DFT-PBEsol gives Mg3 O8 Ti2 Zn1 (space group R$\bar{3}$m) a mean electron effective mass of 3.78 m_e. DFT-HSE06 gives B2 In1 P4 Sc1 (space group I$\bar{4}$2m) a mean electron effective mass of 0.33 m_e. LDA+U gives Cu2 Mn1 S2 Se2 Ti1 (space group Fmm2) (remark: not the ground state; doubtful) a mean electron effective mass of 1.03 m_e. PBEsol+D3 gives As1 Au1 Ba1 Ca1 (space group F$\bar{4}$3m) a mean electron effective mass of 0.11 m_e. rMS-RPBEl gives Al1 Ga1 In2 S1 Se3 (space group Cm) a mean electron effective mass of 0.20 m_e. DFT-PBEsol predicts that Ba2Ag5BiSe3S3 (space group Cm) has a mean electron effective mass of 0.53 m_e. optB88-vdW gives AgCuHfSe3 (space group Cmcm) a mean electron effective mass of 0.24 m_e. DFT-r2SCAN predicts that Pb7 Te8 Zn1 (space group Pmmm) has a mean electron effective mass of 0.20 m_e. MS-B86bl predicts that B3PAsSb (space group P3m1) has a mean electron effective mass of 0.31 m_e. DFT-r2SCAN gives KNa5H4F2 (space group Cmmm) a mean electron effective mass of 1.06 m_e. DFT-r2SCAN predicts that Mg1 S1 Se2 Zn2 (space group Immm) (remark: doubtful) has a mean electron effective mass of 0.26 m_e. rVV10 gives Br1 H1 Te1 Ti1 (space group R3m) a mean electron effective mass of 1.02 m_e. DFT (LDA) gives CdSbO2I (space group P21/m) a mean electron effective mass of 0.47 m_e. PBEsol+U gives Ti2N2O (space group I4/mmm) (remark: doubtful) a mean electron effective mass of 0.34 m_e. DFT-HSE06 predicts that ordered InP$_{0.8}$Sb$_{0.2}$ (space group I$\bar{4}$) has a mean electron effective mass of 0.07 m_e. r2SCAN+rVV10+SOC predicts that Cs1 F5 Sn2 (space group I4/mmm) has a mean electron effective mass of 0.44 m_e. DFT (LDA) gives As2 B1 Ga2 Sb1 (space group Imm2) a mean electron effective mass of 0.17 m_e. SOGGA gives Rb2CaMgSb2 (space group P-4m2) a mean electron effective mass of 0.16 m_e. DFT-r2SCAN gives As2Te5 (space group Fdd2) (remark: doubtful: it relaxed to a cell whose proportions differ from the given one's by over 8%) a mean electron effective mass of 0.43 m_e. DFT-PBEsol gives O9 Pb3 Sr1 Ta2 (space group P6$_3$/m) a mean electron effective mass of 3.19 m_e. GAM predicts that As1 Br6 K1 Li2 (space group R$\bar{3}$) has a mean electron effective mass of 0.90 m_e. DFT-r2SCAN gives RbAgZnSe2 (space group Cmme) a mean electron effective mass of 0.27 m_e. DFT-HSE06 predicts that Mg7 Se3 Te4 (space group R3m) has a mean electron effective mass of 0.22 m_e. DFT-r2SCAN gives Cd1 Pb2 S3 (space group Immm) (remark: doubtful) a mean electron effective mass of 0.26 m_e.